{"formula": "Ga₂Al₃P₅", "sg": "Cm", "case": "(010) face, 7.7 Å slab", "xc": "DFT-PBEsol", "surface formation energy [J m⁻²]": 0.93}
{"formula": "Ti6NbMoCo16", "sg": "I-42m", "xc": "DFT-PBEsol", "mean atomic volume [A^3/atom]": 11.8}
{"formula": "Ag₂ClBr", "sg": "R3̄m", "xc": "revPBE", "calculated lowest direct bandgap [eV]": 0.871}
{"formula": "SiTeS", "sg": "I2₁2₁2₁", "xc": "DFT-PBE", "heat of formation [eV/atom]": -0.31}
{"formula": "CdZnAl₄O₈", "sg": "Cm", "case": "point defect V_Al× (site 2 of 4), 28-atom host supercell", "xc": "DFT-PBEsol", "mean radial shift ⟨Δr⟩ of the defect's first neighbours (negative if inward) [Å]": 0.243, "maximum change in position of a host atom [Å]": 0.309}
{"formula": "NbSiC₂", "sg": "P6₃mc", "case": "point defect Hᵢ×, 32-atom host supercell, chemical potentials taken from the elemental phases", "xc": "PET-OMat-S (machine-learned potential)", "energy of formation [eV]": -0.22}
{"formula": "VMoN₂", "sg": "P6₃/mmc", "xc": "DFT-r2SCAN", "mean atomic volume [A^3/atom]": 9.3}
{"formula": "MnCoS₂", "sg": "P3̄m1", "xc": "DFT-PBEsol", "heat of formation [eV/atom]": -0.52}